* Bi$_{2}$In$_{2}$S$_{5}$O in P1, -2.25% biaxial strain in the (010) plane, other dimensions held: r2SCAN (remark: without LO-TO splitting) top zone-centre optical mode 496 cm^-1
* SrCaBi2O6 in R3: PBEsol (remark: without LO-TO splitting) top zone-centre optical mode 588 cm^-1
* V$_{2}$CrW$_{3}$Pt$_{6}$ in C2/m: PBEsol (remark: not the ground state) cell volume per atom 14 Å³/atom
* RbInSbH in P3m1: PBEsol directional harmonic mean hole mass ⟨1/m$_{h}$*⟩⁻¹ 0.128 mₑ, VRH shear modulus G 14.08 GPa, VRH-averaged elastic modulus E 34.95 GPa, elastic stiffness coefficient c$_{11}$ 60.68 GPa, elastic stiffness coefficient c$_{12}$ 19.72 GPa
* Sc3LaAl8 in P3m1: r²SCAN+SOC cell volume per atom 19 Å³/atom
* Sc5FeS6 in P-31m: HSE06 (remark: not the ground state) near-Fermi-level density of states (DOS, window half-width ≈ 0.4 eV) 0.321 states/eV per atom, spin polarization near the Fermi level -11.24 %, highest spin magnetic moment among all atomic sites 2.900 Bohr magnetons
* Pd$_{2}$PtTe$_{3}$Se$_{3}$ in R3: r2SCAN formation energy from the elements -0.4 eV/atom
* ScIn$_{5}$N$_{6}$ in P-4m2: PBEsol VRH shear modulus G 49.54 GPa, VRH-averaged elastic modulus E 132.7 GPa, elastic stiffness coefficient c$_{11}$ 227.7 GPa, elastic stiffness coefficient c$_{12}$ 69.51 GPa, elastic stiffness coefficient c$_{13}$ 119.4 GPa, elastic stiffness coefficient c$_{33}$ 169.5 GPa
* MgPb2SnSe4 in C2/m, at 3 GPa: HSE06 maximum distance from Pb to its first-shell neighbors 3.129 Å, relative volume variation -5.000 %
* GeSb$_{2}$Se$_{2}$Te$_{2}$ in R-3m, +2% biaxial strain in the (10-10) plane: r2SCAN cell volume per atom 28 Å³/atom
* NiCuZnAl in Cmm2: r²SCAN+rVV10 near-Fermi-level density of states (DOS, window half-width ≈ 0.4 eV) 0.348 states/eV per atom
* LaSc$_{3}$N$_{4}$ in P-43m: r2SCAN lowest optical-branch frequency at the BZ center (negative for an imaginary mode) 154.8 cm^-1, directionally averaged lattice thermal conductivity κ$_{L}$ at 300 K 23.60 W/(m·K), lattice thermal conductivity (κ$_{xx}$ + κ$_{yy}$ + κ$_{zz}$)/3 at 300 K with one isotope per element 23.61 W/(m·K)
* Ni$_{7}$Ge in Fm-3m, +1.2% biaxial strain in the (001) plane: PBEsol net spin moment 0.3 μB per atom
* Rb$_{3}$Na$_{2}$I$_{5}$ in Immm: MGGAC theoretical electronic band gap 5.0 eV
* MgCd$_{3}$S$_{3}$Se in P3m1, -1.2% biaxial strain in the (0001) plane: r2SCAN (remark: without LO-TO splitting) top zone-centre optical mode 330 cm^-1
* CdSn$_{2}$As$_{2}$ in R-3m: HSE06 bulk elastic modulus 54 GPa
* MgSc$_{2}$SiO$_{6}$ in I4/m: HSE06+BSE ground-state direct-exciton binding energy 0.456 eV, n(589 nm) with excitonic effects 2.244
* NbNiCd in F-43m: TPSS cell volume per atom 18 Å³/atom
* La$_{2}$GaAl$_{2}$Ge in P-6m2, +0.5% biaxial strain in the (0001) plane: r2SCAN near-Fermi-level density of states (DOS, window half-width ≈ 0.2 eV) 0.403 states/eV per atom, strain energy 0.623 meV per atom, ⟨σ$_{∥}$⟩ (tension positive) 0.876 GPa
* L12 YAl$_{3}$: LDA theoretical electronic band gap 0.0 eV
* Ta3ZrW2 in P4/mmm: r²SCAN+SOC cell volume per atom 18 Å³/atom
* HfAgPtZn in I-4m2: PBEsol (remark: without LO-TO splitting) top zone-centre optical mode 155 cm^-1
* RbKS in P4/nmm: SevenNet-0+D3(BJ) (machine-learned potential) lowest optical-branch frequency at the BZ center (negative for an imaginary mode) 51.08 cm^-1
* HfMoSn$_{2}$S$_{8}$ in C2/m, +0.75% biaxial strain in the (010) plane: PBEsol (remark: without LO-TO splitting) top zone-centre optical mode 335 cm^-1
* Ga1 P1 S2 Y4 in P2/m: HSE06 near-Fermi-level density of states (DOS, window half-width ≈ 0.2 eV) 0.180 states/eV per atom
* CaGe2Te3 in Immm: PBEsol formation energy from the elements -0.6 eV/atom
* CrB-type YSi: r2SCAN cell volume per atom 22 Å³/atom
* K3La3S3TeSe2 in Cm: MACE-MPA-0 (machine-learned potential) polycrystalline shear wave velocity 2.140 km/s, θ$_{D}$^el 221.8 K
* AgHgSc$_{2}$Au$_{4}$Si$_{4}$ in Imm2: HSE03 cell volume per atom 18 Å³/atom
* CsCP in R3m: TM electron effective mass 1.53 mₑ
* CsIF$_{6}$ in R-3: vdW-DF3-opt2 theoretical electronic band gap 4.0 eV
* beta-MoSi$_{2}$: r2SCAN bulk elastic modulus 222 GPa [experimental value: MoSi2 (tetragonal, I4/mmm): bulk modulus = 191.8 GPa (sample density 5.991 g/cm3, about 96% dense)]